Simulation summary

Crystal & Case & Functional & Remark & Result \\
\hline
3-hexyne adsorbed on TiN(111), with a full layer of O in the places of the next N & 0.68 intact molecules per nm² & vdW-DF2 & an idealized termination; a bond of the surface opens & shortest bond from adsorbate C to surface Ti 2.42 Å \\
surface-hydroxylated m-HfO$_2$($\bar{1}$11) (2.3 OH_t and 2.3 OH_br per nm²) & O atom (bonded to C and Si) of intact adsorbed (3-aminopropyl)triethoxysilane, adsorption density 0.76 nm⁻² & r2SCAN ΔSCF on r2SCAN+rVV10 geometries & not checked against measurements; partly dissociated, with a bond stretched by over 18%; a bond of the surface opens & core-level O 1s binding-energy shift (relative to O bonded to C and Si in gaseous APTES) -0.83 eV; initial-state part of the O 1s shift (relative to O bonded to C and Si in gaseous APTES) 0.31 eV; final-state (screening) part of the O 1s shift (relative to O bonded to C and Si in gaseous APTES) -1.14 eV \\
3C-carborundum & substitutional Be on the Si site (BeSi) & r²SCAN & - & distance from the Be atom to its nearest neighbour, C (charge -1) 1.84 Å; displacement of the Be atom from the lattice site (charge -1) 0.13 Å \\
amorphous InGaZnO$_4$ cooled from the melt at 3 K/ps & In atom (neighbours O at 2.05, 2.13, 2.14, 2.20, 2.24 and 2.64 Å; nearest metal Ga at 2.82 Å; 4.5 Å from the defect) at an O vacancy (charge +1; the missing O was bonded to 1 Ga and 2 Zn; nearest metals Ga at 1.5 Å, Zn at 2.0 Å, Zn at 2.0 Å, Ga at 2.9 Å and Ga at 3.0 Å) & r²SCAN & a learned potential made the glass; this form is never the stable one in HSE06 & net s spin on the atom (in its PAW sphere) 0.002 electrons; net p spin on the atom (in its PAW sphere) 0.001 electrons; net d spin on the atom (in its PAW sphere) 0.001 electrons \\
Al(CH$_3$)$_2$* + MoOCl$_3$* → Al(CH$_3$)$_2$Cl* + MoOCl$_2$* on Mo(110) & - & optB88-vdW//rev-vdW-DF2 & the same calculation in rev-vdW-DF2 missed its lab check; further bonds break past the saddle & activation barrier from the separately adsorbed reactants 0.10 eV \\
transition state of the gas-phase reaction Hf(MeCp)2(CH3)2 + SiH3OH → Hf(OSiH3)(MeCp)(CH3)2 + MeCpH & singlet path; second reactant: a molecular model of a lone silanol, in its smallest model; surface modeled: silica; MeCpH: 1-methylcyclopentadiene & ωB97X-D3(BJ) & - & Hf-C distance (breaking bond) 2.62 Å; Hf-C Mayer bond order (breaking bond) 0.72; H-O distance (breaking bond) 1.24 Å; H-O Mayer bond order (breaking bond) 0.36; Hf-O distance (forming bond) 2.14 Å; Hf-O Mayer bond order (forming bond) 0.52 \\
amorphous In-Ga-Zn oxide (In:Ga:Zn = 1:2:1) & Ga atom (neighbours O at 1.87, 1.94, 2.00, 2.00 and 2.03 Å; nearest metal Ga at 2.95 Å; 1.85 Å from the defect) at an O vacancy (charge +1; the missing O was bonded to 3 Ga; nearest metals Ga at 1.8 Å, Ga at 1.9 Å, Ga at 2.1 Å, Zn at 2.7 Å and Ga at 3.6 Å) & r²SCAN & not checked against measurements; a learned potential made the glass; this method's Ga and In couplings were 30 to 70% too small in two measured radicals; the isotropic part lacks core polarization; this form is never the stable one in HSE06 & isotropic ⁶⁹Ga hyperfine coupling 44.8 MHz; principal ⁶⁹Ga hyperfine value (smallest in size) 32.9 MHz; principal ⁶⁹Ga hyperfine value (middle in size) 34.5 MHz; principal ⁶⁹Ga hyperfine value (largest in size) 66.9 MHz \\
amorphous In-Ga-O with In:Ga = 1:1 & In atom (bonded to 5 O; 2.97 Å from the defect) at interstitial H (charge -1; as H on metal; nearest metals In at 1.8 Å, Ga at 2.3 Å, Ga at 2.9 Å, In at 3.0 Å and Ga at 3.2 Å) & r²SCAN & not checked against measurements; a learned potential made the glass; usually not the lowest form at this charge; without the cell's charged background, about 0.2 eV higher per unit of positive charge; with the core hole its sign may differ & initial-state In 1s binding-energy shift (relative to its element's mean in the defect-free film) -0.04 eV; initial-state In 1s binding-energy shift (relative to the same atom without the defect) -0.12 eV \\
low-cristobalite SiO$_2$ (101) facet terminated by single silanols at 4.9/nm² & Cl atom (in CH3AlCl; bonded to Al; accepting an H bond from O) of the adsorbed product of the step O-H* + AlMe2Cl → O-AlMeCl* + CH4, adsorption density 0.61 nm⁻² & r2SCAN+rVV10 & the product may have lower forms & bond length Cl-Al 2.15 Å; hydrogen-bond length from H to its acceptor (accepted from O) 2.17 Å; height above the adsorbate-free surface's top heavy atom 1.8 Å \\
Mg + Mo system (two neutral atoms in free space) & pair energy minus the sum of the isolated-atom energies, lowest state found & scalar-relativistic MP2 & not checked against measurements & interaction energy (0.25 Å apart) 5798.0 eV; interaction energy (0.3 Å apart) 3775.4 eV; interaction energy (0.35 Å apart) 2592.9 eV; interaction energy (0.4 Å apart) 1861.9 eV; interaction energy (0.45 Å apart) 1370.8 eV; interaction energy (0.5 Å apart) 1007.4 eV \\
breaking of the Ge-Si bond in a cluster model of SiGe, Ge(OH)$_3$-SiH$_3$, on reaction with F⁻ in the aqueous phase & associative pathway, 3 additional explicit waters, etchant concentration 1 mol/L & ωB97M-V/SMD//B3LYP-D4 & this method missed its lab check & Gibbs energy of the product complex relative to the separated reactants (25 °C) -8.8 kJ/mol \\
gaseous CF3OCF3 & name: bis(trifluoromethyl) ether & ωB97M-V//ωB97X-D3(BJ) & not checked against measurements; spin-contaminated & anion vertical detachment energy (the anion is in loosely held pieces) 4.96 eV \\
pristine W(110) & MoOF4 adsorbed, 1.13 nm² supercell & rev-vdW-DF2//r2SCAN+rVV10 & this method missed its lab check on desorption; the adsorbed molecule has a nearly broken bond & molecular adsorption energy (negative if bound) -3.56 eV \\
the reaction CoCl2* + Zn* → CoCl* + ZnCl* on Co(0001) & - & RPBE//rev-vdW-DF2 & this method puts whole depositions too far uphill & reaction energy (each species adsorbed separately) -0.36 eV \\
pristine Pt(111) & one impact of a neutral 14.3 eV Xe atom, target at 0 K, bombarded at 45° to the normal, line of incidence 0.92 and 1.05 Å from two Pt atoms in the top surface plane & r2SCAN molecular dynamics & one trajectory, not a mean & kinetic energy of the atoms that stay (at the run's end, after 307 fs) 2.71 eV; gain in potential energy (at the run's end, after 307 fs) 3.45 eV; energy carried off by the damping that stands for the surrounding solid (at the run's end, after 307 fs) 1.61 eV \\
amorphous In-Zn-O with In:Zn = 1:5 & In atom (bonded to 7 O; to 6 O without the defect; 2.63 Å from the defect) at interstitial H (charge -1; as a hydroxyl; nearest metals Zn at 2.4 Å, Zn at 2.5 Å, Zn at 2.5 Å, Zn at 2.5 Å and Zn at 2.6 Å) & HSE06 on r2SCAN geometries & such values missed their lab check, which had only other elements; a learned potential made the glass; it may ionize in a larger cell; metals trap two of the electrons, and in HSE06 such forms are almost never as stable as charge +1; the sign means little, as η is near 1 & quadrupole coupling C_Q of ¹¹⁵In -124 MHz \\
CHC* on Al-terminated γ-TiAl(110) & surface cell area 1.37 nm² & rev-vdW-DF2 & - & work function (5.8 per nm²) 3.76 eV; mean Bader charge per adsorbate (5.8 per nm²) -2.66 e; work function (7.3 per nm²) 3.50 eV \\
Si(111) with one Cl on every top Si atom after Cl→F exchange of 0.9 per nm² & 1.15 nm² surface cell & r2SCAN+rVV10 & - & mean Bader charge before the modification (surface Si bonded to 1 F of the added atoms) 0.71 e; mean Bader charge after the modification (surface Si bonded to 1 F of the added atoms) 0.89 e; mean length of the intact back bonds to Si before the modification (surface Si bonded to 1 F of the added atoms) 2.349 Å; mean length of the intact back bonds to Si after the modification (surface Si bonded to 1 F of the added atoms) 2.349 Å \\
gaseous GeH2⁻ & doublet, anion of: germylene & ωB97X-D3(BJ) & - & Ge-H distance (center to ligand) 1.615 Å; H-Ge-H angle 92 degrees \\
gas-phase dissociation GaH2(NEtMe)⁻ → GaH(NEtMe) + H⁻ & - & ωB97M-V//ωB97X-D3(BJ) & not checked against measurements; the ion is at best metastable & dissociation energy at 0 K 2.68 eV \\
the gas-phase dissociative ionization e⁻ + Si(SH)4 → Si(SH)3 + SH⁺ + 2 e⁻ & - & CCSD(T)//ωB97X-D3(BJ) & not checked against measurements & thermochemical threshold energy at 0 K 14.04 eV \\
a-In–Ga–Zn–O with cation ratio In:Ga:Zn = 2:1:2 & Zn atom (bonded to 4 O; 3.30 Å from the defect) at interstitial H (charge -1; as H on metal; nearest metals In at 1.9 Å, In at 2.0 Å, Zn at 3.1 Å, Zn at 3.3 Å and Zn at 3.5 Å) & HSE06 on r2SCAN geometries & such values missed their lab check; a learned potential made the glass; usually not the lowest form at this charge; includes a lasting rearrangement of the glass & quadrupole coupling C_Q of ⁶⁷Zn 24.6 MHz \\
2H-MoSe$_2$ (P63/mmc) containing 2.0×10²¹ cm⁻³ substitutional Nb_Mo defects (12.5% of Mo sites) & layered bulk, neutral dopants in a periodic supercell, undoped r2SCAN+rVV10 lattice parameters, without SOC & LAK on r2SCAN+rVV10 geometries & not checked against measurements & share of the conduction band edge on Nb 2.1 %; spin splitting of the conduction band edge (minority minus majority) 0.021 eV \\
AlBrCl adsorbed on the Al-terminated Al$_3$Ta(110) surface & - & RPBE//rev-vdW-DF2 & the same calculation in rev-vdW-DF2 missed its lab check & formation energy (against Al(s), HBr(g), HCl(g) and H2(g)) -2.67 eV \\